HgLi$_{2}$S$_{2}$ (I4/mmm) by r²SCAN => ρ 3.49 g/cc, crystal binding energy relative to isolated atoms 2.88 eV/atom
Sc$_{3}$Au$_{2}$F$_{15}$ (P-1) by r²SCAN => ρ 3.68 g/cc, E$_{hull}$ (compound itself excluded from the hull) 36 meV per atom, crystal binding energy relative to isolated atoms 4.58 eV/atom
AuRbTe (Pmma) by r²SCAN => ρ 6.12 g/cc, E$_{hull}$ (compound itself excluded from the hull) -66 meV per atom, crystal binding energy relative to isolated atoms 2.94 eV/atom
MoCa$_{2}$SrO$_{6}$ (R3), without spin polarization by r²SCAN => ρ 4.22 g/cc, crystal binding energy relative to isolated atoms 5.72 eV/atom
V₂TiI₆ (P-31m) by r2SCAN+U+rVV10 => ρ 5.06 g/cc, E$_{hull}$ (compound itself excluded from the hull) 1 meV per atom
Cr$_{2}$CaO$_{4}$ spinel by r2SCAN+rVV10 => ρ 4.26 g/cc, crystal binding energy relative to isolated atoms 5.71 eV/atom [experimental value: Cr2CaO4 (phase not stated): density = 4.8 g/cm³ (pycnometry)]
Cs2LiMnCl6 (I4/mmm) by r2SCAN+U+rVV10 => ρ 3.48 g/cc, E$_{hull}$ (compound itself excluded from the hull) 13 meV per atom
BiNaRb$_{2}$F$_{6}$ (Fm-3m) by r²SCAN => ρ 4.73 g/cc, E$_{hull}$ (compound itself excluded from the hull) 16 meV per atom, crystal binding energy relative to isolated atoms 3.85 eV/atom
MnZrSi (P4/nmm) by r2SCAN+rVV10 => ρ 6.11 g/cc, E$_{hull}$ (compound itself excluded from the hull) 49 meV per atom, crystal binding energy relative to isolated atoms 5.49 eV/atom, total DOS at the Fermi energy 0.58 per eV per atom
monoclinic Y$_{2}$O$_{3}$ by PBE => ρ 5.37 g/cc, E$_{hull}$ (compound itself excluded from the hull) 48 meV per atom, crystal binding energy relative to isolated atoms 7.08 eV/atom [experimental value: density = 5.41 g/cm³ (monoclinic, theoretical (X-ray) density); Y2O3 (Ia-3): cohesive energy = 7.257 eV per atom (heats of formation)]
MnV2O5 (Cc) by r2SCAN+U => ρ 4.68 g/cc, E$_{hull}$ (compound itself excluded from the hull) 52 meV per atom
CoHgO$_{2}$ (Fdd2) by r2SCAN+U => ρ 7.27 g/cc, E$_{hull}$ (compound itself excluded from the hull) 147 meV per atom
Cu$_{2}$CaBa$_{2}$Tl$_{2}$O$_{8}$ (I4/mmm) by r²SCAN => ρ 7.33 g/cc, E$_{hull}$ (compound itself excluded from the hull) 1 meV per atom, crystal binding energy relative to isolated atoms 4.43 eV/atom, total DOS at the Fermi energy 0.09 per eV per atom [experimental value: density = 7.46 g/cm³]
InYBr$_{4}$ (I4$_{1}$/a) by optB86b-vdW => ρ 4.22 g/cc, E$_{hull}$ (compound itself excluded from the hull) 116 meV per atom
AlSr$_{2}$Li$_{2}$N$_{3}$ (P3m1) by r2SCAN+rVV10 => ρ 4.13 g/cc, E$_{hull}$ (compound itself excluded from the hull) 175 meV per atom, crystal binding energy relative to isolated atoms 3.96 eV/atom
AlBaGe (P-6m2) by r2SCAN+rVV10 => ρ 4.67 g/cc, E$_{hull}$ (compound itself excluded from the hull) -18 meV per atom, crystal binding energy relative to isolated atoms 3.93 eV/atom, total DOS at the Fermi energy 0.46 per eV per atom